DFT results

At the r²SCAN, over all directions level, AsSe2 (#5) shows an effective mass of electrons of 0.30 m_0.